Computed values

orthorhombic Pt2AgZn in Pmmm, neutral interstitial H atom (H_i), biaxial ε∥ = +1% on (100) ≡ {100}_tet, 32 atoms/cell, μi from the pure elements
functional: r²SCAN+SOC
remark: doubtful: it includes the strain energy of another functional's geometry
formation energy: 0.08 eV

rhombohedral HfNbCN in R3m, O on the N site (O_N), x_O = 25%
functional: rev-vdW-DF2
density of states within about 0.4 eV of the Fermi level: 0.279 states/eV per atom

triclinic AlIn3P2O10 in P1
functional: DFT-PBE
calculated band gap: 2.53 eV

monoclinic BiSb in P2/m
functional: DFT-PBEsol
lattice constant a: 4.574 Å
lattice constant b: 13.30 Å
lattice constant c: 6.417 Å
density: 8.458 g/cm³
mean distance to the nearest neighbour: 2.972 Å
β of the conventional cell: 93.54 °
measured: BiSb (R-3m): density 8.392 g/cm³ (284.15 K, specific gravity of Bi-Sb alloy)

trigonal PtSTe in P3m1, Sb on the Te site (Sb_Te), 1 out of 9
functional: DFT-PBEsol
substitution energy: -0.23 eV

hexagonal RbVCl3 in P6_3/mmc, S on the Cl site (S_Cl), x_S = 5.56%
functional: DFT-PBE
lattice constant a: 7.171 Å
lattice constant c: 6.113 Å
mean distance from the doped site to its 2 nearest neighbours: 2.364 Å
change in volume per atom: -0.981 %

rhombohedral MgZnSi2O6 in R3
functional: AM05
remark: doubtful
hole mass (harmonic mean over directions): 2.381 m_e

GeSi4C4Sn in P3m1
functional: DFT-r2SCAN
density of states within about 0.4 eV of the Fermi level: 0.106 states/eV per atom